DFT results

ScHfZr2 (P4/mmm), neutral Sc-on-Hf antisite, 32-atom cell | v2-sregTM | near-Fermi-level density of states (DOS, window half-width ≈ 0.4 eV): 1.414 states/eV per atom
Co5Pd3 (I4/mmm), Zn substituting for Co (next to 8 Co and 4 Pd), 1 in 20 | DFT (r2SCAN) | near-Fermi-level density of states (DOS, window half-width ≈ 0.4 eV): 0.867 states/eV per atom | DOS spin polarization near EF: -69.83 % | total spin magnetic moment of the cell: 40.44 μB | highest spin magnetic moment among all atomic sites: 2.051 μB
Y2Rh5P2 (P4/mmm) | BLYP | near-Fermi-level density of states (DOS, window half-width ≈ 0.4 eV): 0.485 states/eV per atom
W2SeTe3, neutral antisite Te on the Se sublattice in a sheet, cell size N_atoms = 36 | DFT (r2SCAN) | near-Fermi-level density of states (DOS, window half-width ≈ 0.4 eV): 0.186 states/eV per atom
Ga3Al2N4P (Cm), Pb substituting for Ga (next to 4 N), 1 in 9 | SOGGA | near-Fermi-level density of states (DOS, window half-width ≈ 0.4 eV): 0.116 states/eV per atom
Ba2CuGe3 (Fmmm) | HSE12s | near-Fermi-level density of states (DOS, window half-width ≈ 0.4 eV): 0.237 states/eV per atom
TiAlNb2C4 (P-1), neutral vacancy on the C sublattice (next to 1 Al, 3 Nb and 2 Ti), cell size N_atoms = 32 | DFT (PBEsol) | near-Fermi-level density of states (DOS, window half-width ≈ 0.4 eV): 0.265 states/eV per atom
W2S3 (P21/m) | GFN1-xTB (tight binding) | near-Fermi-level density of states (DOS, window half-width ≈ 0.4 eV): 0.314 states/eV per atom
MgPd4As2 (P1), neutral As vacancy (site 2 of 4), 28-atom cell | DFT (r2SCAN) | near-Fermi-level density of states (DOS, window half-width ≈ 0.4 eV): 0.374 states/eV per atom
Hf2V3Pt (R-3m), substitutional Pd impurity at the Pt site, sublattice concentration 1/4 | optB88-vdW | near-Fermi-level density of states (DOS, window half-width ≈ 0.4 eV): 0.960 states/eV per atom
Ti5Al2CN2 (R-3m), neutral vacancy on the C sublattice, cell size N_atoms = 40 | optPBE-vdW | near-Fermi-level density of states (DOS, window half-width ≈ 0.4 eV): 0.529 states/eV per atom
Co2NiCuAl4 (Amm2) | GAM | near-Fermi-level density of states (DOS, window half-width ≈ 0.4 eV): 0.549 states/eV per atom
MgZr4InC2 (P-6m2), neutral vacancy on the In sublattice, cell size N_atoms = 32 | DFT (r2SCAN) | near-Fermi-level density of states (DOS, window half-width ≈ 0.4 eV): 0.559 states/eV per atom
PdCu6 (R-3m), substitutional Pt impurity at the Cu site (site 3 of 3), sublattice concentration 1/24 | DFT (PBEsol) | near-Fermi-level density of states (DOS, window half-width ≈ 0.4 eV): 0.324 states/eV per atom
Au9Ga2Bi (P6/mmm), Cd substituting for Ga, 1 in 6 | DFT (PBEsol) (remark: doubtful: it relaxed to a cell whose proportions differ from the given one's by over 8%) | near-Fermi-level density of states (DOS, window half-width ≈ 0.4 eV): 0.305 states/eV per atom
Ca2Zn7Al (P-4m2), substitutional Ta impurity at the Ca site, sublattice concentration 1/8 | HISS | near-Fermi-level density of states (DOS, window half-width ≈ 0.4 eV): 0.349 states/eV per atom
TiMo5Al2 (P-4m2), substitutional Si impurity at the Al site, sublattice concentration 1/8 | hybrid DFT (HSE06) | near-Fermi-level density of states (DOS, window half-width ≈ 0.4 eV): 0.395 states/eV per atom
V3RhAu (I4mm), substitutional Ag impurity at the Rh site, sublattice concentration 1/5 | hybrid DFT (HSE06) | near-Fermi-level density of states (DOS, window half-width ≈ 0.4 eV): 0.516 states/eV per atom
LaYNi4Ga2 (P-6m2) | DFT (r2SCAN) | near-Fermi-level density of states (DOS, window half-width ≈ 0.4 eV): 0.614 states/eV per atom
MoPd4 (I4/m), neutral H interstitial, 30-atom cell | BEEF-vdW | near-Fermi-level density of states (DOS, window half-width ≈ 0.4 eV): 0.760 states/eV per atom
RuO2 (Pa-3), Y substituting for Ru, 1 in 8 | DFT (r2SCAN) | near-Fermi-level density of states (DOS, window half-width ≈ 0.4 eV): 0.568 states/eV per atom
SrCu2AsSb (P4/nmm), substitutional Bi impurity at the Sb site, sublattice concentration 1/8 | TASK | near-Fermi-level density of states (DOS, window half-width ≈ 0.4 eV): 0.328 states/eV per atom
Zr2NiAu3Al2 (P3m1), substitutional Ti impurity at the Zr site (next to 6 Al, 7 Au and 1 Ni), 25% Ti doping | DFT (r2SCAN) | near-Fermi-level density of states (DOS, window half-width ≈ 0.4 eV): 0.496 states/eV per atom
LaAgSi (Cmcm) | DFT (PBEsol) | near-Fermi-level density of states (DOS, window half-width ≈ 0.4 eV): 0.474 states/eV per atom | GH: 47.50 GPa | modulus of elasticity (Hill average): 120.0 GPa | Poisson's ratio (Voigt–Reuss–Hill average): 0.263 | longitudinal acoustic velocity (polycrystalline average): 4.699 km/s | polycrystalline transverse sound velocity: 2.664 km/s
FeB-type zirconium monogermanide, substitutional Hf impurity at the Zr site, sublattice concentration 1/16 | hybrid DFT (HSE06) (remark: doubtful: the average over energy may be far from the value at the Fermi level itself, and can even change the other way) | near-Fermi-level density of states (DOS, window half-width ≈ 0.4 eV): 0.226 states/eV per atom
Nb3Te (Pm-3n) | OFR2 | near-Fermi-level density of states (DOS, window half-width ≈ 0.4 eV): 0.517 states/eV per atom
Ca9Bi3N2 (P-3m1), neutral vacancy on the N sublattice, cell size N_atoms = 28 | r2SCAN+SOC | near-Fermi-level density of states (DOS, window half-width ≈ 0.4 eV): 0.486 states/eV per atom
Sc3RuAl2 (P4/mmm), neutral antisite Sc on the Ru sublattice, cell size N_atoms = 24 | TM | near-Fermi-level density of states (DOS, window half-width ≈ 0.4 eV): 0.549 states/eV per atom
Pt3TeS2Se3 (P3m1), neutral Se self-interstitial, cell size N_atoms = 36 | r2SCAN+D3(BJ) | near-Fermi-level density of states (DOS, window half-width ≈ 0.4 eV): 0.229 states/eV per atom
BaMgAuZn (R3m), neutral Au vacancy, 32-atom cell | hybrid DFT (HSE06) | near-Fermi-level density of states (DOS, window half-width ≈ 0.4 eV): 0.520 states/eV per atom
LaRu2Ga2B (P4/mmm), substitutional Sn impurity at the Ga site, sublattice concentration 1/8 | hybrid DFT (HSE06) | near-Fermi-level density of states (DOS, window half-width ≈ 0.4 eV): 0.237 states/eV per atom
Co2Ni2GeSi3 (Pm), neutral antisite Si on the Ge sublattice, cell size N_atoms = 32 | AM05 | near-Fermi-level density of states (DOS, window half-width ≈ 0.4 eV): 0.358 states/eV per atom